{"formula": "interstitially dissolved hydrogen at the asymmetric 70° boundary between (10 6̄ 4̄ 1) and (8 6̄ 2̄ 9̄) facing planes in hcp ruthenium", "case": "site ranked 80 of 112 from the most stable by a learned potential, 0.99 solute atoms per nm²", "xc": "r2SCAN meta-GGA", "shortest H-Ru contact [Å]": 1.83, "Bader charge of the H solute [e]": -0.24, "V_Voronoi(H solute) [Å³]": 9.4}